Simulation summary

compound, space group, method, remark, energy of formation [eV/atom]
orthorhombic Ir2Pt, "Immm, #71", HSE06 hybrid DFT, doubtful: it includes the strain energy of another functional's geometry, 0.1
Zr4InSiC2, P-6m2, SevenNet-0 (machine-learned potential), -, -0.8